Simulation summary

Compound  Symmetry  Case  Functional  Result
NaRhSe2  R3m  on the lattice of AgRhSe2  HSEsol  calculated E<sub>g</sub> (direct) 1.922 eV
SrPdH<sub>2</sub>  R-3m, no. 166  -  AM05  calculated band gap 0.8 eV